First-principles data

InGaZnO4 (amorphous, low density, 4.75 g/cm³), O atom (bonded to 2 Ga and 1 Zn; 3.16 Å from the defect) at interstitial H (charge +1; as a hydroxyl; nearest metals Ga at 2.4 Å, Ga at 2.6 Å, Zn at 2.7 Å, Zn at 2.9 Å and In at 3.2 Å); DFT (r2SCAN) (remark: such values missed their lab check; a learned potential made the glass); NQCC C_Q for ¹⁷O: 5.21 MHz; EFG asymmetry parameter η: 0.57
CO2 on a-Al2O3 with 7.2 F per nm², intact molecule, surface coverage 0.90 nm^-2; r2SCAN+rVV10 (remark: not checked against measurements; one small patch, and a learned potential made the glass; the surface is metastable, as it has a lower form); ΔE_ads (negative means binding): -0.58 eV
one added water molecule (whole or as two hydroxyls) in amorphous In-Ga oxide (In:Ga = 2:1), at a site beside a void where it rests at charge 0 as a whole molecule, with O bonded to In at 2.39 Å, Fermi level at the conduction band minimum, against water vapour; DD-PBE0 (remark: a learned potential made the glass; not checked against measurements, and a related check on crystals missed; without dispersion; one site in one model); ΔEf (charge 0): -0.39 eV
bare (100)-oriented silicon surface with asymmetric dimers in a primitive (2×2) pattern, reacted ZnMe2 (split into CH3Zn (on Si) and CH3 (on Si)), adsorbed at an areal density of 0.85/nm²; r2SCAN on r2SCAN+rVV10 geometries (remark: other products may be lower); E_vac(with adsorbate) − E_vac(without adsorbate): -0.39 eV
OH-terminated amorphous SiO2 (4.1 OH nm⁻²), reaction W(CO)6 → W(CO)5* + CO, A = 1.45 nm² per cell; r2SCAN+rVV10 (remark: one patch of a glass that a learned potential made; the slab has a lower form); Bader charge of the reacting O atom at the transition state: -1.48 e; Bader charge of the reacting W atom at the transition state: 1.64 e; Bader charge of the reacting C atom at the transition state: 1.16 e
GaN (P63mc) at a doping level of 2.7×10²¹ cm⁻³ (6.25% substitution of Ga by Zn), non-SOC calculation, ordered array of neutral impurities, host at its undoped r2SCAN lattice constants; LAK on r2SCAN geometries (remark: not checked against measurements); dopant-induced VB edge shift (host-core reference): 0.270 eV; VBM spectral weight: 65 %; projection of the VBM state onto Zn: 10 %; VBM exchange splitting ΔEex (minority − majority): 0.176 eV; host-core-aligned shift of the conduction band minimum (CBM) with doping: 0.116 eV; unfolded weight at the conduction band edge Ec: 99 %
reaction Ta(HN(CH3)2)(N(CH3)2)2(NH2)* → Ta(N(CH3)2)2(NH2)* + HN(CH3)2* on N-terminated ε-TaN(10-11); optB88-vdW//rev-vdW-DF2 (remark: the same calculation in rev-vdW-DF2 missed its lab check); forward activation barrier from the adsorbed reactant: 0.45 eV
clean Pt(111), reaction MoO2Cl2 → MoO2Cl* + Cl* at a full inhibitor layer of acetylacetone (enol) (bound by Hacac → C5H7O2* + ½ H2; 2.4 per nm²), A = 1.67 nm² per cell; optB88-vdW//r2SCAN+rVV10 (remark: not checked against measurements; the inhibitors move aside, over an unknown barrier); ΔE_rxn (separated reactants → adsorbed products): -0.73 eV
a-In–Ga–Zn–O with cation ratio In:Ga:Zn = 1:3:2, O atom (bonded to 1 In and 2 Ga; 2.56 Å from the defect) at interstitial H (charge -1; as H on metal; nearest metals Zn at 1.6 Å, Ga at 2.2 Å, Zn at 2.7 Å, Ga at 2.9 Å and In at 3.0 Å); HSE06 on r2SCAN geometries (remark: such values missed their lab check; a learned potential made the glass; usually not the lowest form at this charge); NQCC C_Q for ¹⁷O: 5.42 MHz
isolated neutral W–Pb atom pair, lowest-energy electronic solution found, interaction potential in units of the bare nucleus–nucleus Coulomb energy; scalar-relativistic r2SCAN (remark: not checked against measurements; lacks spin-orbit coupling, which matters here); screening function at an interatomic distance of 2 Å: 7.69e-05; screening function at an interatomic distance of 2.2 Å: 3.41e-06; screening function at an interatomic distance of 2.4 Å: -3.82e-05; screening function at an interatomic distance of 2.6 Å: -5.65e-05
exit-channel complex of the gas-phase RhCl(PF3)2 + Zn(C2H5)2 → Rh(C2H5)(PF3)2 + Zn(C2H5)Cl ligand exchange, singlet spin state; PW6B95-D3(BJ)//ωB97X-D3(BJ) (remark: not checked against measurements); enthalpy at 298 K with respect to the infinitely separated reactants: -169.4 kJ/mol
B2 ScAl (Pm-3m), r2SCAN structure; hybrid DFT (HSE06); resistivity–mean free path product, constant-λ approximation: 19.6 ×10⁻¹⁶ Ω m²